Computed values

At the r2SCAN+D3(BJ) level, a Sb substitutional on Al (Sb<sub>Al</sub>) in orthorhombic Al<sub>2</sub>O<sub>3</sub> (aluminum oxide) [Pbcn, orthorhombic] (1-in-16 replacement) shows a substitution energy E<sub>sub</sub> of 7.90 eV.

According to r²SCAN, tetragonal Y<sub>6</sub>Sn<sub>3</sub>N<sub>2</sub> (yttrium tin nitride) [I4/mmm, tetragonal] has a calculated density of 5.570 g/cm3, a ⟨d<sub>NN</sub>⟩ of 2.559 Å, a lattice parameter a of 4.694 Å, a cell length c of 24.83 Å and a mean nearest-neighbour (NN) separation for yttrium of 2.342 Å.

According to r²SCAN, a Fe substitutional on Cu (Fe<sub>Cu</sub>) (next to 6 Ag and 6 Cu) in rhombohedral Ag-Cu-Al compound Ag<sub>3</sub>Cu<sub>2</sub>Al<sub>2</sub> [R3m, rhombohedral] (1-in-8 replacement) has an average DOS within approximately ±0.4 eV of the Fermi level of 0.315 states/eV per atom, a spin polarisation in the vicinity of the Fermi level of -12.29 %, a cell spin magnetic moment of 3.078 μ_B and a highest spin magnetic moment among all atomic sites of 3.160 μ_B.

According to HSE, the (110) surface of Hf5Te4 [I4/m] (7.5 Å film) has an electron work function of 3.48 eV.